According to harmonic transition-state theory on rev-vdW-DF2, the reaction Rh(EtCp)(CO)2* → Rh(CO)2* + (EtCp)* on Rh(111) precovered with 10.2 H per nm² (1.57 nm² of surface per periodic cell) (remark: this method missed its lab check on clean surfaces' barriers; DFT didn't follow the whole path; may be too fast, as any rise to the separated fragments isn't counted) has a log10(k_1/s⁻¹), forward step, T = 200 °C of 5.7, a log10(k_1/s⁻¹), forward step, T = 300 °C of 7.0, a log10(k_1/s⁻¹), forward step, T = 400 °C of 8.0 and a log10 of the reactive uptake coefficient at 300 °C, excluding site blocking by the layer of 0.0.
At the harmonic transition-state theory on optB88-vdW//rev-vdW-DF2 level, the reaction Ru(dmpd)2* → Ru(CH3C(CH)CHC(CH2)CH3)(dmpd)* + H* on Ru(10-15) precovered with 5.9 CO per nm² (1.69 nm² cell, dmpd: 2,4-dimethylpentadienyl) (remark: the same calculation in rev-vdW-DF2 missed its lab check on clean surfaces' barriers; may be too fast, as any rise to the separated fragments isn't counted) shows a log10(k_1/s⁻¹), forward step, T = 200 °C of 12.7, a log10(k_1/s⁻¹), forward step, T = 300 °C of 12.7 and a log10(k_1/s⁻¹), forward step, T = 400 °C of 12.7.
At the harmonic transition-state theory on rev-vdW-DF2 level, the decomposition of surface-bound NHNH to 2 surface-bound NH fragments on the Ir(100) facet (remark: this method missed its lab check on barriers) shows a log10(k_1/s⁻¹), forward step, T = 200 °C of 8.4, a log10(k_1/s⁻¹), forward step, T = 300 °C of 9.3, a log10(k_1/s⁻¹), forward step, T = 400 °C of 9.9, a log10(k_rev/s⁻¹) at 300 °C, per site at unit coverages of 3.1 and a log₁₀ of the surface reaction probability per collision from the gas phase at 300 °C of 0.0.
At the harmonic transition-state theory on rev-vdW-DF2 level, the reaction Mo(N(CH3)2)4* + H* → Mo(N(CH3)2)3* + HN(CH3)2* on Mo(321) precovered with 10.8 H per nm² (1.67 nm² cell) (remark: this method missed its lab check on clean surfaces' barriers; only an estimate, as no saddle converged; may be too fast, as any rise to the separated fragments isn't counted) shows a log10 of the forward reaction rate per site in s⁻¹ at unit coverages and 200 °C of 4.3, a log10 of the forward reaction rate per site in s⁻¹ at unit coverages and 300 °C of 6.0 and a log10 of the forward reaction rate per site in s⁻¹ at unit coverages and 400 °C of 7.3.